Compound & Symmetry & Method & Unscreened plasma energy of free electrons [eV] & Least unscreened plasma energy over polarisations [eV] & Lowest plasmon [eV] & Plasmonic quality −ε1/ε2 at 633 nm & Sunlight absorbed by an opaque piece [%] & Daylight through a 10 nm film [%] \\
\hline
AlSr6Zn5 & No. 65 & r2SCAN & 3.71 & 3.61 & 9.49 & 0.58 & 33 & 36 \\
SrCaCu4Ge2 & P-6m2 & r2SCAN & 4.88 & 2.73 & 12.52 & 0.38 & 44 & 40 \\